DFT results

## porous OSG (SiCOH) network of composition Si27C18O45H54 with three Si atoms for every two methyl groups, one He atom, at one cell's bottleneck, centred 2.62 Å from the nearest atom of the undisturbed glass, closest contact He to H 2.72 Å
rev-vdW-DF2 on r2SCAN+rVV10 geometries results
remark: not checked against measurements; the glass is a bond-switching model
barrier to permeation (highest point of the easiest path through the glass, relative to the free gas): -0.03 eV
barrier to diffusion (highest point of the easiest path through the glass, relative to the lowest site): 0.01 eV

## glassy SiO2, one CH4 molecule, at one cell's bottleneck, in a ring of 9 Si and 9 O atoms, centred 2.05 Å from the nearest atom of the undisturbed glass, closest contact H to O 1.96 Å
PBE0-D3(BJ) on r2SCAN+rVV10 geometries results
remark: not checked against measurements; a learned potential made the glass
barrier to permeation (highest point of the easiest path through the glass, relative to the free gas): 1.48 eV
barrier to diffusion (highest point of the easiest path through the glass, relative to the lowest site): 1.88 eV

## amorphous Si4O5N2, one HCl molecule, at one cell's bottleneck, in a ring of 8 Si, 4 N and 4 O atoms, centred 1.86 Å from the nearest atom of the undisturbed glass, closest contact H to O 2.03 Å
r2SCAN on r2SCAN+rVV10 geometries results
remark: not checked against measurements; a learned potential made the glass; for the intact gas, which may also react with the glass
barrier to permeation (highest point of the easiest path through the glass, relative to the free gas): 3.15 eV
barrier to diffusion (highest point of the easiest path through the glass, relative to the lowest site): 3.12 eV

## Si32C16O48H32 supercell representing OSG (SiCOH) with one CH2 bridge per three oxygen bridges, one CO2 molecule
rev-vdW-DF2 on r2SCAN+rVV10 geometries results
remark: not checked against measurements; the glass is a bond-switching model; in some cells a lower path may be missing
barrier to permeation (highest point of the easiest path through the glass, relative to the free gas, median over 5 cells): 0.57 eV
barrier to diffusion (highest point of the easiest path through the glass, relative to the lowest site, median over 5 cells): 0.93 eV